Compound & Symmetry & Method & Remark & Transverse sound velocity vt of the polycrystalline aggregate [km s⁻¹] & θD from the mean sound velocity [K] \\
\hline
CuEu2Zn & R3m, #160 & rVV10 & - & 1.226 & 134.6 \\
MgInGaTe2S2 & P1 & PBEsol & - & 1.893 & 207.2 \\
In2Ga2AlN5 & R3m & PBEsol & - & 3.560 & 506.1 \\
Co2GaMg3 & P4/mmm, #123 & PBEsol & - & 2.717 & 366.9 \\
LaO4Rb2Y & P2/m, #10 & PBEsol & - & 2.840 & 359.0 \\
BaSrRu4P4 & Cmmm & MACE-MPA-0 (machine-learned potential) & - & 2.685 & 332.0 \\
AsCs2K2Mg4Sb3 & I4mm, #107 & PET-OMat-S+D3(BJ) (machine-learned potential) & - & 1.804 & 187.8 \\
Tl4InBr3I2 & C2/m & PBEsol & - & 0.953 & 95.45 \\
Ba3MoO6 & C2/m, #12 & PBEsol & - & 1.887 & 249.9 \\
calcium chloride & Fm-3m, #225 & PBEsol & - & 2.428 & 280.6 \\
CuLa2Ni & Amm2, #38 & PBEsol & - & 1.330 & 157.6 \\
AgCuPd2Sn8 & I4/mmm, #139 & MACE-MPA-0 (machine-learned potential) & - & 1.521 & 176.4 \\
CaCoSn & P4/nmm, #129 & HSE06 & - & 2.443 & 279.8 \\
Zn3SeTeS & Cc & Stillinger-Weber (force field) & - & 2.598 & 301.1 \\
scandium tantalate & Pnc2, #30 & PBEsol & - & 3.275 & 483.0 \\
Ag2AsO8PSr2 & Amm2, #38 & Hartree-Fock & - & 2.586 & 345.5 \\
LaYPtGe & Amm2 & HSE06 & - & 2.058 & 235.4 \\
As5GaSc4 & Imm2, #44 & PBEsol & - & 1.354 & 153.7 \\
Ca2O3Zn & Immm, #71 & BEEF-vdW & - & 3.412 & 475.6 \\
Ni2PtAu9 & C2/m & r2SCAN & doubtful & 1.231 & 163.6 \\
Ga5Nb2Pd & C222, #21 & MACE-MPA-0 (machine-learned potential) & - & 2.654 & 352.1 \\
CaEu2Zn2Ga & I4mm & PET-OMat-S (machine-learned potential) & - & 2.003 & 222.8 \\
Rh9TaZr2 & P-3m1, #164 & PET-OMat-S (machine-learned potential) & - & 3.248 & 434.5 \\
H5KMgNa2 & Immm, #71 & PBEsol & - & 3.565 & 488.8 \\
InMgScSi & Pmmm, #47 & HSE12s & - & 2.749 & 338.7 \\
FeO6OsSr & P312, #149 & SevenNet-0 (machine-learned potential) & - & 2.186 & 302.3 \\
B2GaInN4 & Amm2, #38 & PBEsol & - & 4.539 & 718.5 \\
MoN3Y & Ama2, #40 & PBEsol & - & 3.440 & 470.8 \\
GePtS2Se2 & Imm2, #44 & PBEsol & - & 2.264 & 270.4 \\
YHfNO2 & I212121 & PBEsol & - & 2.774 & 397.1 \\
FeNi9V2 & Immm, #71 & MACE-MPA-0 (machine-learned potential) & - & 3.441 & 509.5 \\
HgI4In2Sn & C2/m, #12 & PBEsol & - & 1.079 & 110.0 \\